| crystal | symmetry | method | result | experiment |
|---|---|---|---|---|
| Li₂LaAs | Cmcm, no. 63 | r²SCAN | density 3.45 g/cm³; energy above competing phases 144 meV/atom; cohesive energy 3.27 eV/atom; states at Fermi level 0.30 per eV per atom | - |
| EuNiGa | Pnma, no. 62 | r²SCAN | density 8.18 g/cm³; energy above competing phases 30 meV/atom; cohesive energy 3.66 eV/atom; states at Fermi level 0.87 per eV per atom | - |
| YO(OH) | P213 | GGA-PBE | density 4.53 g/cm³; energy above competing phases 50 meV/atom; cohesive energy 5.77 eV/atom | - |
| potassium dithioferrate (KFeS₂) | C2, no. 5 | r²SCAN | density 2.51 g/cm³; energy above competing phases 125 meV/atom; cohesive energy 3.77 eV/atom | KFeS2 (C2/c): density = 2.563 g/cm³ |
| ordered CoSb₁.₅As₁.₅ | R3̄, no. 148 | GGA-PBE | density 7.13 g/cm³; energy above competing phases 32 meV/atom; cohesive energy 3.59 eV/atom; states at Fermi level 0.00 per eV per atom | - |
| EuSbO₄ | P2/c, no. 13 | r²SCAN | density 7.09 g/cm³; energy above competing phases 44 meV/atom; cohesive energy 4.97 eV/atom | - |
| CaSn₂Cl₆ | P3, no. 143 | optB86b-vdW | density 3.42 g/cm³ | - |
| Rb₂AgAuC₄ | I4/mmm, no. 139 | r²SCAN | density 4.11 g/cm³; energy above competing phases 343 meV/atom; cohesive energy 4.55 eV/atom | - |